Computed values

VO2 [P42/m], bands: r2scan, kelvin: 600 | r2SCAN+DMFT on the frontier bands at 600 K, paramagnetic | calculated paramagnetic-state energy gap from dynamical mean-field theory applied to the frontier bands 1.3 eV | long-lived local moment from DMFT on the frontier bands 1 μB; vs experiment: VO2 (P21/c): band gap = 0.6 eV (298 K)